Relaxed structures from a DFT study of interstitial P in Ge4Se3S (P-1)

They can include metastable forms and reference structures, such as a clean host or a free molecule. Learned potentials proposed many of the starting structures, and made any amorphous part.

A periodic cell (Ge32PS8Se24, charge -3), relaxed in r2SCAN+rVV10 with forces of up to 0.18 eV/Å left:
65
Lattice="-11.7588 0.0165 -0.0215 3.5389 -2.9523 -10.8487 -3.7098 -11.5476 0.0072" pbc="T T T"
Se -8.935 -13.162 -9.904
Ge -11.496 -13.416 -9.589
Ge -7.179 -7.587 -9.571
Ge -3.33 -10.726 -9.463
Ge -1.117 -7.63 -9.513
Ge -9.109 -10.743 -9.403
Ge 1.288 -4.759 -9.394
Se -2.49 -13.765 -9.259
Se 0.059 -10.871 -9.265
Se -3.604 -8.196 -9.299
Se -5.875 -11.03 -9.231
Se -9.635 -7.797 -9.247
Se -7.14 -5.056 -9.192
Ge -4.554 -4.97 -9.202
Ge -5.594 -13.589 -9.149
Se -1.252 -5.129 -9.144
P -3.774 -3.036 -8.014
S -2.777 -10.913 -7.107
Se -6.707 -8.176 -7.098
S -8.774 -11.141 -7.019
Se -0.706 -7.907 -7.025
S -4.438 -5.721 -6.953
S -10.054 -4.972 -7.021
Se -7.445 -2.205 -7.033
Ge -2.513 -13.298 -6.791
Ge -6.431 -10.664 -6.766
Ge -12.211 -10.416 -6.801
Ge -4.184 -8.001 -6.821
Ge -9.954 -7.409 -6.797
Ge -7.633 -4.726 -6.709
Ge -2.252 -4.48 -6.683
Se -1.236 -1.949 -6.743
Ge -5.038 -1.899 -6.274
Ge -2.087 -6.916 -4.275
Ge -10.187 -9.735 -4.217
Ge -4.344 -9.739 -4.19
Ge 0.434 -3.946 -4.174
Ge -8.937 -1.157 -4.214
S -1.997 -9.316 -4.08
Ge -7.903 -6.931 -4.148
Ge -3.11 -1.114 -4.081
Ge -5.503 -3.918 -4.041
Se -11.317 -6.468 -3.896
S -7.809 -9.338 -3.785
S -8.909 -3.578 -3.825
Se -4.28 -12.268 -3.721
Se -10.174 -12.235 -3.674
Se -5.424 -6.481 -3.748
S -3.119 -3.53 -3.744
Se -10.736 -9.317 -1.786
Se -2.452 -6.482 -1.675
Se -8.389 -6.438 -1.658
Se -11.853 -3.589 -1.664
Se -9.386 -0.728 -1.721
Se -4.832 -9.362 -1.634
Se -3.546 -0.66 -1.564
Ge -13.252 -9.729 -1.518
Se -6.011 -3.53 -1.548
Ge -7.359 -9.663 -1.391
Ge -10.89 -6.816 -1.379
Ge -2.593 -3.973 -1.352
Ge -8.538 -3.891 -1.411
Ge -4.921 -6.871 -1.238
Ge -0.118 -1.059 -1.237
Ge -6.037 -1.002 -1.099

A periodic cell (Ge32PS8Se24, charge -1), relaxed in r2SCAN+rVV10 with forces of up to 0.14 eV/Å left:
65
Lattice="-11.7588 0.0165 -0.0215 3.5389 -2.9523 -10.8487 -3.7098 -11.5476 0.0072" pbc="T T T"
Ge -9.331 -10.547 -9.853
Ge -5.77 -13.561 -9.572
Ge -11.758 -13.384 -9.591
Ge -6.927 -7.705 -9.543
Ge -1.025 -7.68 -9.537
Ge -4.47 -4.988 -9.456
Se -5.809 -11.007 -9.36
Ge -3.291 -10.657 -9.436
Ge 1.385 -4.715 -9.43
Se -8.28 -14.023 -9.311
Se -2.502 -13.715 -9.255
Se -9.421 -8.057 -9.284
Se -3.515 -8.092 -9.289
Se -0.033 -10.89 -9.232
Se -7.014 -5.196 -9.223
Se -1.14 -5.143 -9.244
P -8.505 -11.2 -7.644
S -3.139 -10.89 -7.073
Se -6.451 -8.103 -7.065
S -4.025 -5.253 -7.085
S -9.994 -4.948 -7.122
Se -7.544 -2.19 -7.107
Se -0.62 -7.975 -7.027
Se -1.716 -2.264 -7.041
Ge -6.217 -10.657 -6.898
Ge -4.996 -1.945 -6.885
Ge -3.937 -7.675 -6.792
Ge -9.819 -7.61 -6.783
Ge -1.645 -4.814 -6.751
Ge -7.642 -4.715 -6.753
Ge -2.928 -13.267 -6.724
Ge -12.245 -10.528 -6.739
S -9.73 -10.159 -6.383
Ge -4.328 -9.77 -4.18
Ge -1.992 -6.985 -4.248
Ge -11.315 -3.973 -4.179
Ge -5.461 -3.967 -4.184
Ge -3.135 -1.15 -4.194
Ge -8.995 -1.13 -4.153
Ge -7.945 -6.937 -4.127
Se -4.306 -12.31 -3.855
Ge -10.289 -9.686 -3.87
Se -11.256 -6.532 -3.862
Se -5.42 -6.519 -3.876
Se -10.195 -12.254 -3.765
S -1.94 -9.376 -3.809
S -8.936 -3.557 -3.835
S -3.074 -3.563 -3.844
S -7.878 -9.328 -3.696
Se -4.853 -9.377 -1.673
Se -2.476 -6.454 -1.746
Se -11.849 -3.584 -1.687
Se -5.968 -3.604 -1.674
Se -9.437 -0.682 -1.65
Se -3.538 -0.701 -1.668
Se -8.346 -6.427 -1.637
Ge -8.492 -3.902 -1.453
Ge -2.621 -3.931 -1.472
Ge -13.32 -9.682 -1.409
Ge -7.362 -9.72 -1.365
Se -10.793 -9.336 -1.399
Ge -4.961 -6.847 -1.384
Ge -10.856 -6.782 -1.32
Ge -6.032 -1.095 -1.308
Ge -0.171 -1.074 -1.346

A periodic cell (Ge32PS8Se24, charge +1), relaxed in r2SCAN+rVV10 with forces of up to 0.13 eV/Å left:
65
Lattice="-11.7588 0.0165 -0.0215 3.5389 -2.9523 -10.8487 -3.7098 -11.5476 0.0072" pbc="T T T"
Ge -4.718 -4.59 -9.856
Ge -7.006 -7.527 -9.552
Ge -11.79 -13.371 -9.522
Ge -5.885 -13.425 -9.475
Ge -1.09 -7.711 -9.496
Ge 1.222 -4.751 -9.472
Ge -3.479 -10.608 -9.384
Ge -9.355 -10.357 -9.415
Se -2.547 -13.734 -9.271
Se -9.52 -7.792 -9.291
Se -1.301 -5.178 -9.336
Se -8.402 -13.704 -9.209
Se -0.124 -10.849 -9.234
Se -3.589 -8.065 -9.243
Se -7.132 -5.007 -9.21
Se -5.997 -10.921 -9.133
S -3.942 -5.284 -7.238
S -9.072 -10.467 -7.065
S 1.304 -4.977 -7.07
S -3.007 -10.917 -7.021
Se -0.681 -7.997 -6.99
Se -6.535 -7.897 -7.039
Se -1.679 -2.306 -6.999
Se -7.681 -2.085 -6.991
Ge -2.901 -13.349 -6.763
Ge -1.255 -4.83 -6.787
Ge -8.802 -13.151 -6.721
Ge -0.608 -10.544 -6.725
Ge -6.711 -10.408 -6.665
Ge -4.031 -7.707 -6.749
Ge -9.983 -7.352 -6.747
Ge -7.657 -4.697 -6.72
P -5.32 -4.082 -6.262
Ge -10.289 -9.69 -4.159
Ge -11.327 -4.009 -4.171
Ge -8.99 -1.175 -4.234
Ge -3.063 -1.243 -4.163
Ge -4.335 -9.823 -4.137
Ge -2.003 -7.011 -4.128
Ge -7.938 -6.902 -4.113
Se -10.191 -12.259 -3.922
Ge -5.014 -4.338 -3.939
S -8.93 -3.598 -3.892
Se -4.287 -12.36 -3.8
S -1.962 -9.423 -3.762
S -7.888 -9.298 -3.812
Se -11.242 -6.541 -3.819
Se -5.31 -6.695 -3.727
S -2.863 -3.683 -3.665
Se -5.974 -3.571 -1.835
Se -3.579 -0.671 -1.675
Se -4.872 -9.457 -1.623
Se -10.759 -9.378 -1.632
Se -2.382 -6.573 -1.567
Se -8.335 -6.44 -1.607
Se -11.752 -3.632 -1.636
Se -9.431 -0.709 -1.617
Ge -8.517 -3.921 -1.543
Ge -6.055 -1.011 -1.462
Ge -13.281 -9.703 -1.39
Ge -7.415 -9.689 -1.427
Ge -10.833 -6.85 -1.283
Ge -0.177 -1.121 -1.281
Ge -2.465 -4.065 -1.181
Ge -4.863 -6.974 -1.145

A periodic cell (Ge32PS8Se24, atomic moments summing to 0.7 μB), relaxed in r2SCAN+rVV10 with forces of up to 0.11 eV/Å left:
65
Lattice="-11.7588 0.0165 -0.0215 3.5389 -2.9523 -10.8487 -3.7098 -11.5476 0.0072" pbc="T T T"
Ge -11.785 -13.388 -9.573
Ge -6.953 -7.686 -9.596
Ge -5.872 -13.413 -9.521
Ge -1.075 -7.637 -9.503
Se -7.021 -5.131 -9.476
Ge -4.49 -4.78 -9.476
Ge 1.304 -4.767 -9.507
Ge -9.317 -10.582 -9.446
Ge -3.433 -10.558 -9.405
Se -9.451 -8.05 -9.269
Se -8.37 -13.79 -9.246
Se -2.519 -13.786 -9.207
Se -5.962 -10.886 -9.214
Se -0.085 -10.889 -9.203
Se -3.564 -8.023 -9.161
Se -1.198 -5.112 -9.206
S -9.952 -5.142 -7.182
S -8.868 -10.918 -7.058
Se -6.553 -7.941 -7.064
S -4.116 -5.099 -7.072
Se -7.626 -2.217 -7.105
S -2.981 -10.909 -7.034
Se -0.628 -7.976 -7.004
Ge -7.572 -4.757 -7.014
Se -1.754 -2.177 -7.01
Ge -9.865 -7.544 -6.778
Ge -8.808 -13.346 -6.745
Ge -2.931 -13.324 -6.684
Ge -12.349 -10.502 -6.721
Ge -6.487 -10.499 -6.721
Ge -1.721 -4.719 -6.697
Ge -4.063 -7.495 -6.645
S -8.049 -4.412 -4.494
Ge -10.14 -9.797 -4.163
Ge -5.496 -3.981 -4.173
Ge -3.085 -1.242 -4.153
Ge -4.364 -9.699 -4.135
Ge -7.941 -6.987 -4.117
Ge -2.081 -6.857 -4.093
Ge -12.765 -12.549 -3.995
Ge 0.172 -3.879 -3.996
Se -5.396 -6.555 -3.859
Se -10.237 -12.318 -3.801
Se -4.297 -12.251 -3.829
S -7.776 -9.571 -3.782
S -1.983 -9.282 -3.798
Se -11.336 -6.399 -3.834
S -2.887 -3.634 -3.797
P -9.295 -3.32 -3.317
Se -10.773 -9.308 -1.692
Se -5.972 -3.629 -1.654
Se -4.886 -9.371 -1.639
Se -8.356 -6.505 -1.623
Se -2.504 -6.437 -1.594
Se -3.524 -0.806 -1.623
Se -9.501 -0.502 -1.577
Se -11.961 -3.498 -1.546
Ge -7.402 -9.804 -1.433
Ge -13.309 -9.524 -1.447
Ge -2.716 -3.874 -1.433
Ge -10.861 -6.807 -1.349
Ge -4.996 -6.84 -1.339
Ge -6.028 -1.115 -1.303
Ge -0.247 -0.965 -1.294
Ge -8.407 -4.037 -1.084

A periodic cell (Ge32PS8Se24, charge +3), relaxed in r2SCAN+rVV10:
65
Lattice="-11.7588 0.0165 -0.0215 3.5389 -2.9523 -10.8487 -3.7098 -11.5476 0.0072" pbc="T T T"
Ge -3.839 -10.102 -10.174
Ge -1.498 -7.351 -10.179
Ge -11.703 -13.58 -9.484
Ge -5.847 -13.346 -9.522
Ge -7.005 -7.59 -9.523
Ge 1.324 -4.849 -9.462
Se 0.069 -11.038 -9.44
Ge -4.549 -4.715 -9.394
Ge -9.117 -10.617 -9.335
Se -9.492 -8.093 -9.274
Se -3.885 -7.724 -9.337
Se -2.438 -13.845 -9.231
Se -8.348 -13.715 -9.189
Se -6.077 -10.817 -9.172
Se -7.085 -5.074 -9.216
Se -1.222 -5.033 -9.243
P -1.664 -9.863 -8.499
S -9.99 -5.206 -7.102
S -8.89 -10.894 -6.96
Se -0.663 -8.237 -7.019
Se -6.608 -7.916 -6.954
S -4.128 -5.025 -6.98
Se -7.617 -2.171 -6.985
Se -1.654 -2.175 -7.024
S -2.683 -10.936 -6.935
Ge -9.845 -7.632 -6.813
Ge 0.895 -1.945 -6.756
Ge -8.797 -13.326 -6.686
Ge -4.076 -7.441 -6.656
Ge -7.614 -4.729 -6.733
Ge -1.703 -4.715 -6.712
Ge -6.497 -10.467 -6.61
Ge -12.495 -10.33 -5.54
Ge -7.79 -7.062 -4.409
Ge -5.346 -4.027 -4.286
Ge -11.313 -3.969 -4.168
Ge -3.088 -1.16 -4.158
Ge -4.443 -9.763 -4.125
Ge -2.036 -6.851 -4.142
Ge -10.15 -9.805 -4.039
Ge -8.931 -1.211 -4.043
Se -5.321 -6.561 -3.905
Se -11.267 -6.513 -3.874
Se -10.132 -12.334 -3.751
Se -4.281 -12.28 -3.843
S -7.759 -9.421 -3.826
S -8.928 -3.608 -3.779
S -3.017 -3.592 -3.829
S -2.017 -9.302 -3.722
Se -4.815 -9.404 -1.652
Se -2.443 -6.469 -1.662
Se -8.401 -6.444 -1.691
Se -11.882 -3.578 -1.672
Se -10.705 -9.375 -1.592
Se -6.016 -3.561 -1.643
Se -9.401 -0.713 -1.59
Se -3.504 -0.695 -1.631
Ge -2.618 -3.934 -1.451
Ge -7.328 -9.723 -1.417
Ge -4.906 -6.904 -1.387
Ge -10.904 -6.836 -1.354
Ge -8.563 -3.899 -1.389
Ge -13.188 -9.767 -1.28
Ge -0.177 -1.064 -1.327
Ge -6.004 -1.012 -1.248

A periodic cell (Ge32PS8Se24, charge +2, atomic moments summing to 0.6 μB), relaxed in r2SCAN+rVV10 with forces of up to 0.15 eV/Å left:
65
Lattice="-11.7588 0.0165 -0.0215 3.5389 -2.9523 -10.8487 -3.7098 -11.5476 0.0072" pbc="T T T"
Ge -4.796 -4.534 -10.001
Ge -11.839 -13.359 -9.582
Ge -5.88 -13.423 -9.487
Ge -9.348 -10.423 -9.486
Ge -1.101 -7.686 -9.492
Ge -6.992 -7.565 -9.529
Ge 1.22 -4.761 -9.473
Ge -3.452 -10.571 -9.412
Se -2.578 -13.751 -9.262
Se -8.429 -13.665 -9.252
Se -1.298 -5.154 -9.293
Se -5.959 -10.913 -9.171
Se -0.116 -10.851 -9.234
Se -3.596 -8.034 -9.223
Se -9.493 -7.877 -9.236
Se -7.171 -5.033 -9.223
S -3.929 -5.26 -7.167
S -8.952 -10.677 -7.103
S -10.353 -5.009 -7.079
S -3.006 -10.904 -7.034
Se -0.698 -7.984 -6.984
Se -6.531 -7.931 -7.018
Se -1.717 -2.275 -6.995
Se -7.736 -2.08 -7.022
Ge -2.926 -13.325 -6.752
Ge -8.925 -13.175 -6.815
Ge -1.315 -4.785 -6.757
Ge -7.719 -4.642 -6.756
Ge -6.576 -10.457 -6.7
Ge -0.623 -10.525 -6.717
Ge -4.027 -7.721 -6.711
Ge -10.002 -7.397 -6.697
P -5.329 -4.085 -6.219
Ge -11.311 -4.002 -4.167
Ge -8.982 -1.176 -4.213
Ge -4.325 -9.818 -4.129
Ge -10.27 -9.691 -4.149
Ge -1.993 -7.01 -4.127
Ge -7.935 -6.899 -4.111
Ge -3.074 -1.22 -4.147
Se -10.185 -12.27 -3.92
Ge -5.006 -4.317 -3.888
S -8.909 -3.59 -3.881
Se -4.294 -12.353 -3.795
S -1.95 -9.424 -3.764
S -7.876 -9.296 -3.809
Se -11.232 -6.538 -3.833
Se -5.313 -6.676 -3.727
S -2.857 -3.661 -3.652
Se -5.965 -3.562 -1.795
Se -3.579 -0.664 -1.665
Se -10.754 -9.372 -1.636
Se -4.868 -9.447 -1.617
Se -2.376 -6.567 -1.573
Se -8.331 -6.438 -1.607
Se -11.742 -3.638 -1.63
Se -9.447 -0.693 -1.604
Ge -8.512 -3.928 -1.53
Ge -6.051 -1.007 -1.459
Ge -13.278 -9.669 -1.398
Ge -7.412 -9.677 -1.425
Ge -10.832 -6.844 -1.301
Ge -0.198 -1.131 -1.276
Ge -2.449 -4.065 -1.168
Ge -4.86 -6.962 -1.14

A periodic cell (Ge32PS8Se24, charge +3), relaxed in r2SCAN+rVV10 with forces of up to 0.13 eV/Å left:
65
Lattice="-11.7588 0.0165 -0.0215 3.5389 -2.9523 -10.8487 -3.7098 -11.5476 0.0072" pbc="T T T"
Ge -0.165 -13.277 -10.719
Ge -5.865 -13.37 -9.58
Ge -7.008 -7.659 -9.601
Ge -1.118 -7.653 -9.521
Ge -4.495 -4.794 -9.464
Ge -9.201 -10.664 -9.396
Ge 1.455 -4.949 -9.398
Se -2.241 -13.851 -9.262
Se -8.373 -13.79 -9.301
Ge -3.514 -10.469 -9.331
Se -7.05 -5.097 -9.322
Se -0.039 -11.146 -9.227
Se -6.023 -10.845 -9.238
Se -9.501 -8.12 -9.242
Se -3.63 -7.954 -9.237
Se -1.089 -5.106 -9.201
P -0.986 -12.649 -7.668
Se -6.591 -7.921 -7.069
S -9.89 -5.21 -7.071
S -4.091 -5.089 -7.076
S -8.845 -10.973 -7.034
Se -0.694 -7.892 -6.982
Se -1.859 -2.174 -7.041
Ge -8.535 -13.364 -6.783
S -3.285 -10.664 -6.819
Ge -7.516 -4.965 -6.819
Se -7.427 -2.357 -6.8
Ge -6.49 -10.456 -6.743
Ge -9.909 -7.637 -6.734
Ge -4.073 -7.483 -6.748
Ge -1.709 -4.718 -6.715
Ge -3.265 -13.02 -6.079
Ge -0.986 -10.226 -6.055
Ge -4.407 -9.739 -4.418
Ge -2.062 -6.785 -4.171
Ge -11.221 -3.982 -4.185
Ge -8.829 -1.299 -4.17
Ge -10.223 -9.791 -4.121
Ge -7.963 -6.905 -4.123
Ge -5.483 -3.937 -4.099
Ge -3.227 -1.165 -4.105
Se -4.362 -12.24 -3.852
S -2.008 -9.302 -3.926
Se -11.29 -6.494 -3.868
Se -10.092 -12.314 -3.761
S -7.877 -9.345 -3.822
Se -5.444 -6.487 -3.837
S -8.848 -3.666 -3.768
S -3.085 -3.555 -3.788
Se -4.959 -9.273 -1.799
Se -11.823 -3.65 -1.712
Se -9.325 -0.745 -1.703
Ge -13.198 -9.788 -1.567
Se -10.754 -9.35 -1.644
Se -8.371 -6.492 -1.612
Se -2.504 -6.455 -1.645
Se -5.93 -3.604 -1.59
Se -3.492 -0.67 -1.598
Ge -7.485 -9.693 -1.45
Ge -8.455 -3.958 -1.361
Ge -2.614 -3.915 -1.426
Ge -10.88 -6.801 -1.339
Ge -5.011 -6.722 -1.349
Ge 0.002 -1.21 -1.319
Ge -5.983 -1.083 -1.22

A periodic cell (Ge32PS8Se24, charge +3), relaxed in r2SCAN+rVV10 with forces of up to 0.14 eV/Å left:
65
Lattice="-11.7588 0.0165 -0.0215 3.5389 -2.9523 -10.8487 -3.7098 -11.5476 0.0072" pbc="T T T"
Ge -4.795 -4.573 -10.682
Ge -5.835 -13.49 -9.484
Ge -11.825 -13.344 -9.53
Ge -3.458 -10.632 -9.472
Ge -6.88 -7.708 -9.503
Ge -1.009 -7.716 -9.51
Ge -9.343 -10.563 -9.372
Ge 1.483 -4.799 -9.375
Se -3.534 -8.114 -9.271
Se -1.022 -5.158 -9.262
Se -8.411 -13.991 -9.192
Se -2.537 -13.814 -9.221
Se -6.001 -10.958 -9.209
Se -0.126 -10.855 -9.2
Se -9.394 -8.007 -9.206
Se -6.871 -5.084 -9.203
P -5.421 -4.051 -7.569
S -3.801 -5.357 -7.463
S -3.035 -10.907 -7.077
S -8.905 -10.786 -6.963
Se -6.505 -7.99 -7.023
Se -0.654 -7.983 -6.995
S -10.076 -5.127 -6.972
Se -1.771 -2.239 -7.003
Se -7.787 -2.065 -6.912
Ge -3.999 -7.738 -6.778
Ge -1.478 -4.735 -6.761
Ge -2.968 -13.298 -6.742
Ge -6.492 -10.536 -6.703
Ge -0.658 -10.512 -6.721
Ge -9.898 -7.561 -6.696
Ge -9.082 -13.021 -6.072
Ge -7.933 -4.513 -6.042
Ge -12.721 -12.714 -4.496
Ge -4.396 -9.719 -4.108
Ge -10.272 -9.587 -4.129
Ge -7.862 -6.929 -4.146
Ge -2.041 -6.935 -4.131
Ge -5.37 -4.001 -4.084
Ge 0.313 -4.008 -4.119
Ge -3.106 -1.198 -4.114
Se -4.341 -12.283 -3.851
Se -10.237 -12.197 -3.882
Se -5.342 -6.517 -3.853
S -8.979 -3.577 -3.939
S -2.009 -9.352 -3.78
S -7.872 -9.313 -3.802
Se -11.276 -6.494 -3.811
S -3.015 -3.603 -3.786
Se -9.522 -0.605 -1.823
Se -8.337 -6.481 -1.657
Se -10.796 -9.356 -1.614
Se -4.904 -9.381 -1.609
Se -2.448 -6.476 -1.618
Se -11.789 -3.574 -1.636
Se -5.897 -3.628 -1.639
Se -3.526 -0.673 -1.635
Ge -8.398 -4.002 -1.517
Ge -7.426 -9.665 -1.413
Ge -13.331 -9.583 -1.441
Ge -2.553 -3.954 -1.378
Ge -5.951 -1.128 -1.376
Ge -0.256 -1.07 -1.352
Ge -10.861 -6.821 -1.301
Ge -4.947 -6.846 -1.309

A periodic cell (Ge32PS8Se24, charge +2, atomic moments summing to 0.6 μB), relaxed in r2SCAN+rVV10 with forces of up to 0.18 eV/Å left:
65
Lattice="-11.7588 0.0165 -0.0215 3.5389 -2.9523 -10.8487 -3.7098 -11.5476 0.0072" pbc="T T T"
Ge -4.906 -4.661 -10.539
Ge -6.99 -7.679 -9.588
Ge -5.79 -13.488 -9.501
Ge -11.772 -13.345 -9.475
Ge -3.491 -10.524 -9.499
Ge -1.077 -7.677 -9.513
Ge -9.343 -10.616 -9.392
Se -7.159 -5.121 -9.404
Ge 1.38 -4.835 -9.45
Se -3.6 -7.991 -9.257
Se -1.167 -5.136 -9.291
Se -8.335 -13.996 -9.21
Se -2.494 -13.811 -9.249
Se -5.997 -10.951 -9.226
Se -0.121 -10.854 -9.201
Se -9.46 -8.074 -9.227
P -5.013 -3.643 -7.255
S -3.037 -10.869 -7.099
Se -6.519 -7.982 -7.062
S -9.993 -5.114 -7.105
S -8.86 -10.826 -6.983
Se -0.675 -7.962 -6.998
Se -1.693 -2.249 -7.009
S -3.715 -5.211 -6.894
Se -7.705 -2.119 -6.911
Ge -2.928 -13.272 -6.788
Ge -4.023 -7.76 -6.764
Ge -1.311 -4.762 -6.773
Ge -7.396 -4.656 -6.814
Ge -6.47 -10.524 -6.727
Ge -0.651 -10.49 -6.729
Ge -9.909 -7.484 -6.733
Ge -8.997 -12.975 -5.907
Ge -9.048 -1.334 -4.531
Ge -7.916 -6.918 -4.185
Ge 0.411 -4.046 -4.161
Ge -4.402 -9.74 -4.128
Ge -10.307 -9.605 -4.103
Ge -2.053 -6.957 -4.123
Ge -5.385 -4.006 -4.057
Ge -3.116 -1.214 -4.049
S -8.932 -3.662 -3.915
Se -4.36 -12.295 -3.835
Se -10.322 -12.199 -3.785
S -2.02 -9.376 -3.774
S -7.905 -9.322 -3.798
Se -11.283 -6.54 -3.819
Se -5.385 -6.513 -3.834
S -3.02 -3.588 -3.727
Se -9.544 -0.639 -1.761
Se -8.369 -6.464 -1.66
Se -11.825 -3.611 -1.678
Se -10.823 -9.365 -1.59
Se -4.929 -9.376 -1.643
Se -2.47 -6.501 -1.615
Se -5.966 -3.622 -1.632
Se -3.585 -0.663 -1.621
Ge -8.499 -3.958 -1.549
Ge -13.361 -9.632 -1.424
Ge -7.452 -9.647 -1.428
Ge -10.87 -6.826 -1.298
Ge -4.977 -6.847 -1.313
Ge -2.563 -3.979 -1.344
Ge -6.021 -1.122 -1.291
Ge -0.267 -1.12 -1.296

A periodic cell (Ge32PS8Se24, charge +2, atomic moments summing to 0.7 μB), relaxed in r2SCAN+rVV10 with forces of up to 0.15 eV/Å left:
65
Lattice="-11.7588 0.0165 -0.0215 3.5389 -2.9523 -10.8487 -3.7098 -11.5476 0.0072" pbc="T T T"
P -3.509 -12.692 -10.046
Ge -7.017 -7.631 -9.65
Ge -5.845 -13.402 -9.46
Ge -9.383 -10.532 -9.466
Ge -0.998 -7.76 -9.538
Ge -4.621 -4.696 -9.549
Ge -11.46 -13.485 -9.425
Ge 1.356 -4.916 -9.392
Se -8.611 -13.727 -9.276
Se -3.536 -8.214 -9.31
Se -9.511 -7.985 -9.284
Se -7.116 -5.103 -9.281
Se -0.125 -10.973 -9.235
Se -6.142 -10.872 -9.18
Se -1.159 -5.2 -9.233
Ge -3.746 -10.62 -8.975
Se 1.463 -2.378 -8.701
S -4.109 -5.141 -7.171
S -9.028 -10.883 -7.058
Se -6.569 -7.926 -7.119
S -9.948 -5.182 -7.052
Se -0.635 -8.042 -7.031
Se -1.801 -2.225 -6.984
Se -7.592 -2.237 -6.935
S -3.04 -10.891 -6.836
Ge -12.295 -10.546 -6.751
Ge -9.875 -7.59 -6.756
Ge -4.062 -7.531 -6.754
Ge -1.739 -4.793 -6.751
Ge -8.8 -13.318 -6.745
Ge -7.548 -4.813 -6.745
Ge -6.703 -10.414 -6.558
Ge 0.541 -1.712 -6.093
Ge -10.26 -9.764 -4.255
Ge -7.904 -6.877 -4.264
Ge -4.321 -9.676 -4.175
Ge -2.009 -6.922 -4.168
S -7.841 -9.338 -4.136
Ge -11.266 -3.983 -4.132
Ge -5.446 -3.917 -4.147
Ge -8.963 -1.196 -4.109
Ge -3.172 -1.135 -4.141
Se -11.252 -6.503 -3.881
Se -5.383 -6.471 -3.923
Se -10.18 -12.295 -3.838
Se -4.359 -12.232 -3.806
S -1.935 -9.341 -3.824
S -8.897 -3.604 -3.786
S -3.058 -3.537 -3.829
Ge -7.334 -9.641 -1.731
Se -10.679 -9.381 -1.728
Se -4.844 -9.328 -1.725
Se -8.288 -6.54 -1.711
Se -2.472 -6.427 -1.678
Se -11.841 -3.569 -1.677
Se -5.941 -3.583 -1.636
Se -9.413 -0.679 -1.644
Se -3.541 -0.616 -1.631
Ge -13.211 -9.676 -1.483
Ge -2.617 -3.902 -1.472
Ge -10.78 -6.869 -1.374
Ge -4.969 -6.784 -1.42
Ge -8.439 -3.999 -1.42
Ge -0.137 -1.089 -1.259
Ge -6.056 -1.04 -1.31

A periodic cell (Ge32PS8Se24, charge +1), relaxed in r2SCAN+rVV10 with forces of up to 0.17 eV/Å left:
65
Lattice="-11.7588 0.0165 -0.0215 3.5389 -2.9523 -10.8487 -3.7098 -11.5476 0.0072" pbc="T T T"
P -9.306 -12.608 -10.045
Ge -11.631 -13.358 -9.551
Ge -1.104 -7.653 -9.636
Ge -6.873 -7.763 -9.54
Ge 1.269 -4.668 -9.544
Ge -5.56 -13.54 -9.439
Ge -3.469 -10.574 -9.446
Ge -4.537 -4.884 -9.407
Se -2.741 -13.716 -9.255
Se -5.976 -10.995 -9.27
Se -9.407 -8.197 -9.294
Se -3.6 -8.017 -9.292
Se -1.221 -5.125 -9.271
Se -0.266 -10.861 -9.17
Se -7.045 -5.21 -9.237
Ge -9.642 -10.597 -8.945
Se -4.424 -2.354 -8.666
S -9.987 -5.094 -7.177
Se -0.681 -7.92 -7.1
S -4.068 -5.209 -7.051
S -3.163 -10.891 -7.041
Se -6.487 -8.062 -7.044
Se -7.666 -2.193 -7.046
Se -1.709 -2.267 -6.933
S -8.902 -10.893 -6.825
Ge -6.385 -10.585 -6.769
Ge -3.972 -7.616 -6.771
Ge -7.616 -4.743 -6.758
Ge -2.922 -13.343 -6.734
Ge -9.941 -7.479 -6.732
Ge -1.667 -4.833 -6.742
Ge -0.844 -10.404 -6.484
Ge -5.33 -1.724 -6.135
Ge -4.385 -9.793 -4.271
Ge -2.023 -6.901 -4.297
Ge -10.233 -9.645 -4.191
S -1.972 -9.355 -4.172
Ge -7.893 -6.904 -4.175
Ge 0.431 -3.93 -4.154
Ge -12.774 -12.643 -4.104
Ge -5.415 -3.985 -4.122
Ge -3.09 -1.179 -4.114
Se -11.258 -6.472 -3.946
Se -5.378 -6.506 -3.867
Se -4.295 -12.317 -3.838
Se -10.25 -12.203 -3.815
S -7.842 -9.313 -3.83
S -3.042 -3.589 -3.8
S -8.945 -3.512 -3.845
Se -10.75 -9.316 -1.758
Ge -13.277 -9.598 -1.717
Se -4.822 -9.397 -1.738
Se -2.419 -6.528 -1.735
Se -8.358 -6.398 -1.694
Se -11.829 -3.584 -1.671
Se -5.971 -3.561 -1.663
Se -3.55 -0.681 -1.637
Se -9.433 -0.606 -1.612
Ge -7.349 -9.674 -1.471
Ge -8.506 -3.871 -1.484
Ge -4.899 -6.886 -1.366
Ge -10.859 -6.785 -1.431
Ge -2.575 -3.996 -1.444
Ge -6.038 -1.051 -1.28
Ge -0.186 -1.051 -1.3
